First-principles data

GeN$_{2}$OSi [P1, triclinic], +1.5% biaxial strain parallel to (001) | PET-OMat-S (machine-learned potential) | volume: 12.8 Å3/atom
chalcopyrite zinc silicon nitride, +2% biaxial strain parallel to (110) | GGA-PBEsol (remark: without LO-TO splitting) | highest Γ-point phonon frequency: 847 cm⁻¹